Calculated properties

Ba2HfTe2S2 in No. 139, evaluated at temperature T = 600 K / r2SCAN+rVV10 / frequency at which the normalised accumulated lattice thermal conductivity for 100 nm crystallites reaches 50%: 52 cm⁻¹ / frequency at which the normalised accumulated lattice thermal conductivity for 100 nm crystallites reaches 90%: 148 cm⁻¹
Tl2Au2P2Se6 in No. 12 / r2SCAN with spin–orbit coupling (remark: The undoped crystal's own electrons and holes change the coefficient by 10 μV/K or more up to 10¹⁸ per cm³ at 900 K, and the second set's often at heavier doping and lower temperature too. Those values hang on the gap, and on giving electrons and holes the same relaxation time. r2SCAN usually makes a gap too narrow. HSE06 gives these bands a gap of 1.55 eV) / S_undoped(600 K) with DOS scattering: -831 μV K⁻¹ / S_undoped(900 K) with DOS scattering: -558 μV K⁻¹
MnGaAlO4 in No. 63 / r2SCAN+U / vib. free energy (50 K): 74 meV atom⁻¹ / vib. free energy (100 K): 72 meV atom⁻¹ / vib. free energy (200 K): 65 meV atom⁻¹ / vib. free energy (298 K): 50 meV atom⁻¹ / vib. free energy (600 K): -29 meV atom⁻¹ / vib. free energy (1000 K): -188 meV atom⁻¹
ordered LiTa0.75Nb0.25O3 in No. 146, Nb 3d5/2 XPS peak / HSE06 / BE relative to the VBM: 202.88 eV
VWSe2S2 in No. 187, evaluated at temperature T = 600 K / r2SCAN+rVV10 / cubic anharmonicity of the forces at classical thermal amplitudes as a percentage of the harmonic term: 19 / % of heat-carrying phonon scattering from 4ph processes: 8 / coherences' conductivity κC as a percentage of total lattice thermal conductivity: 0.00
orthorhombic cesium lead bromide in No. 62, conduction electrons / HSE06 with spin–orbit coupling / Seebeck coefficient S at room temperature and doping concentration 1e+18 cm⁻³: -552 μV K⁻¹ / Seebeck coefficient S at room temperature and doping concentration 1e+19 cm⁻³: -355 μV K⁻¹ / Seebeck coefficient S at room temperature and doping concentration 1e+20 cm⁻³: -164 μV K⁻¹ / Seebeck coefficient S at room temperature and doping concentration 1e+21 cm⁻³: -29 μV K⁻¹
elpasolite-type (NH4)2NaGaF6, conduction electrons / r2SCAN with spin–orbit coupling / Seebeck coefficient S at T = 600 K and doping concentration 1e+18 cm⁻³: -506 μV K⁻¹ / Seebeck coefficient S at T = 600 K and doping concentration 1e+19 cm⁻³: -310 μV K⁻¹ / Seebeck coefficient S at T = 600 K and doping concentration 1e+20 cm⁻³: -133 μV K⁻¹
ordered W0.5Mo0.5Se0.5S1.5 in No. 187 / r2SCAN and r2SCAN+rVV10 (remark: signs depend on the cell's orientation) / r22 (electronic contribution): 0.27 pm/V
In2Te2S in No. 109 / HSE06 with spin–orbit coupling / σa/τ (undoped, 900 K): 0.00012 ×10¹⁸ per Ω m s / σc/τ (undoped, 900 K): 4.2e-05 ×10¹⁸ per Ω m s
ordered ZnSn0.5Ge0.5N2 in No. 31, evaluated at temperature T = 300 K / r2SCAN / frequency at which the normalised accumulated lattice thermal conductivity for 100 nm crystallites reaches 50%: 98 cm⁻¹ / frequency at which the normalised accumulated lattice thermal conductivity for 100 nm crystallites reaches 90%: 204 cm⁻¹
KMgTiCl6 in No. 15, evaluated at temperature T = 300 K / r2SCAN+U+rVV10 / frequency at which the normalised accumulated lattice thermal conductivity reaches 50%: 38 cm⁻¹ / frequency at which the normalised accumulated lattice thermal conductivity reaches 90%: 130 cm⁻¹
ZrSnSeS3 in No. 31, evaluated at temperature T = 300 K / r2SCAN+rVV10 / median speed of the phonons responsible for heat conduction along the hardest heat-flow direction: 1.4 km/s / median phonon lifetime (heat-carrying modes, minimum-κ direction): 29 ps
NASICON-type AgSn2(PO4)3, p-type transport / HSE06 with spin–orbit coupling (remark: The holes are so heavy that they may hop rather than move in bands, which the calculation assumes) / Seebeck coefficient S at room temperature and doping concentration 1e+18 cm⁻³: 694 μV K⁻¹ / Seebeck coefficient S at room temperature and doping concentration 1e+19 cm⁻³: 496 μV K⁻¹ / Seebeck coefficient S at room temperature and doping concentration 1e+20 cm⁻³: 300 μV K⁻¹ / Seebeck coefficient S at room temperature and doping concentration 1e+21 cm⁻³: 118 μV K⁻¹
BaTiOF4 in No. 57, p-type transport / r2SCAN with spin–orbit coupling / Seebeck coefficient S at T = 900 K and doping concentration 1e+18 cm⁻³: 771 μV K⁻¹ / Seebeck coefficient S at T = 900 K and doping concentration 1e+19 cm⁻³: 572 μV K⁻¹ / Seebeck coefficient S at T = 900 K and doping concentration 1e+20 cm⁻³: 374 μV K⁻¹ / Seebeck coefficient S at T = 900 K and doping concentration 1e+21 cm⁻³: 171 μV K⁻¹
RbSnIO6 in No. 182 / r2SCAN (remark: signs depend on the cell's orientation) / piezoelectric constant e14: 0.01 C m⁻²
ordered BeSiAs1.5P0.5 in No. 5 / r2SCAN / average linear thermal expansion coefficient at 100 K: 0.9 10⁻⁶/K / average linear thermal expansion coefficient at 200 K: 3.5 10⁻⁶/K / average linear thermal expansion coefficient at room temperature: 5.1 10⁻⁶/K / average linear thermal expansion coefficient at 400 K: 6.0 10⁻⁶/K / average linear thermal expansion coefficient at 500 K: 6.4 10⁻⁶/K / average linear thermal expansion coefficient at 700 K: 6.8 10⁻⁶/K